Q: What does r²SCAN+rVV10 give for the reaction Zr-O + NH3 → Zr-NH2 + H-O of one molecule with one Zr-O bond in non-crystalline ZrSiO4 (at one 1.93 Å bond picked for a low transition state and for a low product, with the attacked Zr bonded to 7 O, and the leaving O to 2 Zr at an angle of 116° to the bond, in the product) (remark: a learned potential made the glass; other bonds change too; the attacked bond doesn't fully break)?
A: The Bader charge on Zr at the site of attack is 2.64 e, the Bader charge on the leaving O atom is -1.31 e, the Bader charge q of the N from the incoming molecule is -1.38 e and the Bader effective charge of the H atom that undergoes transfer is 0.68 e.

Q: What does r²SCAN on r²SCAN+rVV10 geometries give for a C atom (in C9H17N2Zr; bonded to H, 2 C and Zr; one of 5 alike) of the adsorbed product of the step ZrCp(NMe2)3 → Zr(C5H5)(NMe2)2* + NMe2* on bare TiN (100) substrate (adsorption density 0.86 nm⁻²) (remark: the program warned about the relaxation's electronic state; the product may have lower forms)?
A: The Q_Bader of C (ground state) is -0.21 e, the Bader charge on core-ionised C, counting the hole's positive charge is -1.32 e, the increase in the adsorbate's Bader electron population with the core hole (an overestimate of the charge transfer) is 0.88 and the difference between the highest and lowest initial-state C 1s shifts of like atoms is 0.08 eV.

Q: What does binary-encounter-Bethe (BEB) theory on G0W0 levels//ωB97X-D3(BJ) give for gaseous HfCpBr (name: bromo(cyclopentadienyl)hafnium) (remark: not checked against measurements; a ground state's spin is unsure; spin-contaminated)?
A: The total electron-impact ionization cross section at the peak is 22.0 Å² and the incident electron energy at maximum ionization cross section is 64 eV.

Task: estimate the r²SCAN result for an O atom (neighbours Ga at 1.91 Å (which has 3 O), Zn at 1.94 Å (4 O), Zn at 2.11 Å (4 O), Zn at 2.13 Å (4 O); 2.37 Å from the defect) at an O vacancy (charge 0; the missing O was bonded to 2 Ga and 1 Zn; nearest metals Ga at 1.4 Å, Ga at 1.5 Å, Zn at 2.1 Å, Zn at 3.1 Å and Ga at 3.1 Å) in amorphous Ga-Zn-O with Ga:Zn = 2:1 (remark: not checked against measurements; a learned potential made the glass; with the core hole its sign may differ).
Answer: initial-state O 1s core-level binding energy shift relative to the O average in the defect-free film 0.36 eV and initial-state ΔBE(O 1s) vs. the same atom without the defect 0.29 eV

Task: estimate the result of a mean-field microkinetic model on rev-vdW-DF2 (worse than guessing on published processes) for the Ir-on-Ir(111) thermal ALD recipe with the dosing order (MeCp)Ir(1,5-COD) → N2H4 (doses: 10 Pa for 2 s then 100 Pa for 10 s, with 5 s purges, cod: 1,5-cyclooctadiene) (remark: this model missed its lab check; the model has no sink for the precursor's carbon, so any that stays limits growth; self-limited growth, with solid C favoured; the cycles swing, perhaps falsely, and their mean is taken).
Answer: net growth per cycle (GPC) of Ir at 400 °C 0.44 atoms/nm²

Task: estimate the HSE06 ΔSCF on r²SCAN+rVV10 geometries result for a surface O atom (bonded to 2 La, and to W of the adsorbate; 0.2 Å above the adsorbate-free surface's top heavy atom) beside the adsorbed product of the step O-H* + WF6 → O-WF5* + HF on hydroxyl-covered hexagonal La2O3(0001) bearing 10.0 OH groups per square nanometer (adsorption density 0.83 nm⁻²) (remark: its lab check passed, but had no case like this; one of several forms of this termination; the surface is metastable, as it has a lower form; the substrate's O line converged slowly; the product may have lower forms; a little less sure, as it converged slowly).
Answer: O 1s core-level shift with respect to the substrate line 1.95 eV

Task: estimate the HSE result for a pair made of carbon replacing oxygen and the sodium interstitial in low quartz (SiO2) (charge 0, spin 1/2, about C1 symmetry, nucleus: Si with 3 O at 1.61 to 1.62 Å and 1 C at 1.82 Å, 1.82 Å from the atom with the most spin).
Answer: net unpaired spin inside the atomic Voronoi polyhedron 0.014 electrons, atomic s spin population ρs (PAW sphere) -0.005 electrons, p-orbital spin population in the atom's PAW sphere -0.005 electrons and integrated d spin density inside the atomic PAW sphere 0.007 electrons

Q: What does DFT-LDA give for an uncharged 180° domain wall in an SnS-type monolayer of Ge2STe (Ge and S above, Ge and Te below) (started on a row with a lower metal, two walls per 10 cells) (remark: not checked against measurements; the wall may be at a saddle, and functionals differ widely)?
A: The wall line energy γDW (negative values indicate a preference for stripes) is 56.77 meV/Å, the maximum-slope wall width between rows is 4.6 Å and the peak polar displacement between the walls normalised to that of the uniformly polarised layer is 0.98.

Task: estimate the r²SCAN molecular dynamics result for the recoil ejection of GaBr from the surface of reconstructed OH-terminated amorphous InGaZnO4 surface after OH-to-Br exchange at 5.2 nm⁻² (kick along the outward normal to the group GaBr as a whole with ligands that it shared with its neighbours, which has 4 Ga-O and 1 Br-In bonds to the surface and whose Ga lies 2.33 Å below the highest atom, 1.16 nm² cell at 0 K, one trajectory after a recoil of 16.91 eV, the departing fragment being the kicked atoms with any ligands that hung on them, less any that have broken away) (remark: a learned potential made the glass).
Answer: m_sph of the departing fragment at t = 98.8 fs 0.00 μB, m_sph of the departing fragment at t = 119.8 fs 0.00 μB, m_sph of the departing fragment at t = 143.8 fs 0.00 μB, m_sph of the departing fragment at t = 170.14 fs 0.00 μB, m_sph of the departing fragment at t = 206.33 fs 0.00 μB and m_sph of the departing fragment at t = 258.88 fs 0.00 μB

Q: What does G0W0@ωB97X-D3(BJ)//ωB97X-D3(BJ) give for gaseous MoMeF (name: fluoro(methyl)molybdenum) (remark: not checked against measurements)?
A: The IE of occupied level 13, numbered from the top with degenerate levels merged is 14.7 eV, the IE of occupied level 14, numbered from the top with degenerate levels merged is 21.8 eV and the IE of occupied level 15, numbered from the top with degenerate levels merged is 34.4 eV.

Q: What does PBE0-D3(BJ) on r²SCAN+rVV10 geometries give for the reaction P=O + H2 → P(H)-OH of one molecule with one P=O bond in borophosphosilicate glass (BPSG) with 3 B and 2 P atoms per 14 Si atoms (Si28B6P4O75 cell) (at one 1.46 Å bond picked for a low transition state, with the attacked P bonded to O at 1.46, O at 1.55, O at 1.57 and O at 1.57 Å, and the double bond's O to 1 P) (remark: the glass is a bond-switching model)?
A: The calculated Γ-point band gap of the cell before the molecule is introduced is 7.81 eV, the calculated zone-centre energy gap of the cell before the neighbouring molecule reacts is 7.84 eV and the calculated Γ-point band gap of the product supercell is 7.80 eV.

Q: What does HSE give for a pair made of carbon replacing oxygen and yttrium replacing hafnium in ZrHfO4 in Pc, monoclinic (ordered phase of the alloy, minimum-energy defect configuration at each q) (remark: its two charges lie on unlike sites or axes; not checked against measurements)?
A: The (−/+) level relative to the valence band maximum is 3.29 eV, the dε(+1/-1)/dP, referenced to the VBM is -2 meV/GPa and the shift per unit pressure of the (+1/-1) trap depth measured from the conduction band edge, EC − ET is 13 meV/GPa.

Task: estimate the r²SCAN on HSE06 geometries result for magnesium replacing silicon in zinc-blende SiC (3C polytype, charge -1, spin 1/2, about C3v symmetry, nucleus: C with 4 Si at 1.88 to 1.89 Å, 2.89 Å from the atom with the most spin, mean of 3 alike) (remark: in a test radical the isotropic part was over 25% off the all-electron value).
Answer: ¹³C Fermi contact term a 16.3 MHz and axial component b of the carbon-13 hyperfine tensor (A∥ = a + 2b) 5.91 MHz

Task: estimate the HSE06 ΔSCF on r²SCAN+rVV10 geometries result for a surface O atom (bonded to Zr, and to C of the adsorbate; 0.5 Å above the adsorbate-free surface's top heavy atom) beside reacted CF2 (split into CF (on O and Zr) and F (on Zr)) on bare monoclinic ZrO2(-111) (coverage 0.75 per nm²) (remark: its lab check passed, but had no case like this; other products may be lower).
Answer: EB(O 1s) (adsorbate-free surface E_vac = 0, calibrated to one experimental line) 537.82 eV and O 1s core-level shift with respect to the substrate line 2.64 eV

Task: estimate the r²SCAN+rVV10 result for polar o-ZrO2 co-doped on the cation sublattice with Al (6.25%) and Ta (6.25%) (in-plane cell vectors of the polar phase's (001) plane scaled by 0% biaxial strain, own orientation of lowest energy, one special quasi-random Zr28Al2Ta2O64 cell) (remark: not checked against measurements).
Answer: minimum pseudocubic lattice parameter 5.019 Å, middle pseudocubic lattice parameter 5.057 Å and largest pseudocubic lattice parameter 5.273 Å

Q: What does PBEsol on r²SCAN geometries give for Fe on Os's site in OsAl in Pm-3m (remark: not checked against measurements)?
A: The solution energy of Fe relative to bulk Fe and bulk Os is 0.33 eV.